At the HSE06+D3 level, PtSb₂S₄ (P2₁/m, no. 11) shows a calculated smallest valence-to-conduction band separation at the same k-point of 0.45 eV and a ρ of 6.31 g cm⁻³.

At the HSE level, Sc2Te3 (R-3c) shows a calculated smallest valence-to-conduction band separation at the same k-point of 1.11 eV.

According to HSE, LiSr₃RuO₆ (R3̄c, no. 167) has a calculated smallest valence-to-conduction band separation at the same k-point of 2.93 eV.

According to HSE, RbRa₄B₃N₆ (Im3̄m, no. 229) has a calculated smallest valence-to-conduction band separation at the same k-point of 3.41 eV.

At the r2SCAN+rVV10 level, IrIBr2 (C2/m) (no spin) shows a calculated smallest valence-to-conduction band separation at the same k-point of 1.55 eV.

According to HSE, scandium thiophosphate (P1̄, no. 2) has a calculated smallest valence-to-conduction band separation at the same k-point of 2.89 eV.

According to r²SCAN, Li₂CdGe (F4̄3m, no. 216) has a calculated smallest valence-to-conduction band separation at the same k-point of 0.05 eV.

At the HSE level, Li₂NiP₄O₁₂ (P1̄, no. 2) shows a calculated smallest valence-to-conduction band separation at the same k-point of 6.01 eV, a ρ of 2.56 g cm⁻³ and an energy above the convex hull of competing phases of -4 meV/atom.